Calculated properties

1. HfS2 (P-6m2): TASK (remark: doubtful) refractive index at 589 nm 2.802, k at 589 nm 0.387 [lab value: HfS2 (P-3m1): refractive index = 2.49]
2. MgPbSe2 (#123): PET-OMat-S (machine-learned potential) elastic constant C44 21.21 GPa, ν (Hill average) 0.267, longitudinal wave velocity of the polycrystalline aggregate 3.883 km/s, isotropic aggregate V_S 2.190 km/s, Θ_D (elastic) 244.3 K
3. CoIr2Sc (#123): SevenNet-l3i5 (machine-learned potential) Voigt–Reuss–Hill shear modulus 70.38 GPa, Young's modulus E in the Hill approximation 190.2 GPa, elastic constant C11 281.8 GPa, elastic constant C12 154.8 GPa, elastic constant C13 197.7 GPa, elastic constant C33 252.0 GPa
4. Pd2Co5 (#12): DFT-PBEsol total magnetic moment per atom 1.33 μB/atom
5. LuZrSi2 (Amm2), on the lattice of YLuSi2: HSEsol (remark: doubtful: differences from other cells or methods may come from unequal k-meshes, smearings or other settings) near-Fermi-level density of states (DOS, window half-width ≈ 0.2 eV) 0.360 states/eV per atom
6. Al2Ru3B2 (#65): hybrid DFT (HSE06) formation energy per atom -0.63 eV atom⁻¹
7. Ni3Ir7 (#12): DFT (r2SCAN) (remark: doubtful) total magnetic moment per atom 0.44 μB/atom
8. Rh2CrTe4 (#12), -3% (100) biaxial strain: SevenNet-0 (machine-learned potential) average volume per atom 22.9 Å^3/atom
9. Lu3O (#193), +0.8% (10-10) biaxial strain: PET-OMat-S (machine-learned potential) average volume per atom 21.9 Å^3/atom
10. ZnCuRuMg (#47), +2.4% (001) biaxial strain: PET-MAD-S 1.6 (machine-learned potential) average volume per atom 13.9 Å^3/atom
11. Ir3Co4 (Immm), at 3 GPa: DFT (r2SCAN) near-Fermi-level density of states (DOS, window half-width ≈ 0.2 eV) 1.161 states/eV per atom, spin polarisation near the Fermi level -35.30 %, largest single-site spin moment (m_max) 2.017 μ_B
12. Sn2CdNa6 (#12), -1% (100) biaxial strain: LAK computed E_gap 0.00 eV